{"formula": "BiInSe8Ta2", "sg": "P2, No. 3", "xc": "MACE-MPA-0+D3(BJ) (machine-learned potential)", "volume [Å^3/atom]": 25}